Simulation summary

| Compound | Space group | Case | Method | Remark | Formation energy [eV] |
|---|---|---|---|---|---|
| Li2TaNbO6 | R3 | neutral O vacancy (site 1 of 2), 40-atom cell, from the pure elements | MACE-MPA-0 (machine-learned potential) | - | 5.1 |
| BiSbSe₂Te | - | neutral vacant Se site (Va(Se)) (next to 2 Bi and 1 Sb) in a sheet, 20-atom cell, from the pure elements | DFT-PBE | doubtful: it includes the strain energy of another functional's geometry | 1.3 |
| LaYAl₂O₆ | R32 | neutral vacant Al site (Va(Al)), 40-atom cell, from the pure elements | DFT-PBEsol | - | 12.3 |
| GeSb₂Se₂Te₂ | R3m | neutral vacant Sb site (Va(Sb)) (next to 3 Se and 3 Te), 28-atom cell, from the pure elements | rev-vdW-DF2 | - | 1.3 |
| MgAu₂SiO₄ | P-3m1 | neutral vacant Mg site (Va(Mg)), 32-atom cell, from the pure elements | PET-OMat-S (machine-learned potential) | - | 7.6 |
| GaAl₃O₆ | R3 | neutral vacant Ga site (Va(Ga)), 40-atom cell, from the pure elements | PET-OMat-S (machine-learned potential) | - | 8.4 |
| GeSi₃ | P3m1 | neutral vacant Si site (Va(Si)) (site 2 of 9), 48-atom cell, Si-rich | DFT-PBEsol | doubtful | 2.4 |
| Ru₃Rh | P-6m2 | neutral Rh on the Ru site (Rh(Ru)) (next to 12 Ru), 36-atom cell, Ru-rich | DFT-PBE | - | 0.2 |
| InGa₃Sb₃As | Amm2 | neutral vacant Sb site (Va(Sb)) (next to 2 Ga and 2 In), 32-atom cell, from the pure elements | DFT-r2SCAN | - | 1.7 |
| Cd₄SSeTe₂ | R3m | neutral S on the Se site (S(Se)), 32-atom cell, from the pure elements | DFT-r2SCAN | - | 0.0 |
| Ta₃NbS₈ | Cm | neutral vacant S site (Va(S)) (site 4 of 4), 24-atom cell, from the pure elements | PET-OMAD-S (machine-learned potential) | doubtful: it includes the strain energy of another functional's geometry | 2.8 |
| SnWS₂TeSe | P3m1 | neutral Te on the Se site (Te(Se)), 24-atom cell, from the pure elements | DFT-r2SCAN | doubtful: it includes the strain energy of another functional's geometry | 1.2 |